First-principles data

At the HSE06 on r²SCAN+rVV10 geometries level, N in place of O at the 180° domain wall on (11-20) in R3c LiNbO3 (the Y wall, charge -1, defect at (0.875, 0.25, 0.625) of the non-polar parent's rhombohedral cell, one defect per 82 Å² of wall) (remark: not checked against measurements) shows a ΔE‡ for motion of the undefected domain wall, same area of wall of 0.219 eV.